| Formula | Space group | System | Method | Substitution energy [eV] |
|---|---|---|---|---|
| Zn3STe2 | C222 | silver on the zinc site (next to 4 Te), 1 in every 12 substituted | SevenNet-l3i5 (machine-learned potential) | 0.7 |